fluorinated monoclinic ZrO2(-111), with 18.0 F per nm², ligand transfer F* + SiCl3(CH3) → Cl* + SiFCl2(CH3), which hands Cl to a top Zr atom (originally bonded to 5 F and 3 O), 1.33 nm² cell by r²SCAN+rVV10 (remark: the starting site has a lower form; the surface is metastable, as it has a lower form) => length of the new Cl-Zr bond in the product 2.36 Å